DFT results

Na3Y3PaS8 [R-3m]; r2SCAN; formation energy per atom -2.08 eV/atom
Fe2Pd6Cu [Fmmm]; r2SCAN; mean atomic volume 14.1 Å³/atom